First-principles data

Within MACE-MPA-0 (machine-learned potential), BaMgCu₂ in R-3m is found to have a polycrystalline shear modulus in the Voigt-Reuss-Hill approximation of 16.07 GPa, an isotropic Young's modulus in the Voigt–Reuss–Hill (VRH) scheme of 41.25 GPa, a stiffness matrix element C11 of 66.31 GPa, a stiffness matrix element C12 of 34.60 GPa, a stiffness matrix element C13 of 10.97 GPa and a stiffness matrix element C33 of 49.91 GPa. CsTaOBrF₃ in P1 was studied in r2SCAN+D3(BJ), where its mean atomic volume equals 22.8 Å³/atom. Within MACE-MPA-0 (machine-learned potential), Ba₃SrTa₂S₉ in P-3m1 is found to have a polycrystalline shear modulus in the Voigt-Reuss-Hill approximation of 17.22 GPa, an isotropic Young's modulus in the Voigt–Reuss–Hill (VRH) scheme of 45.95 GPa, a stiffness matrix element C11 of 71.24 GPa, a stiffness matrix element C12 of 35.60 GPa, a stiffness matrix element C13 of 33.12 GPa and a stiffness matrix element C33 of 70.07 GPa. B₃PAsSb in P3m1 was studied in PBEsol, where its theoretical direct band gap equals 1.469 eV.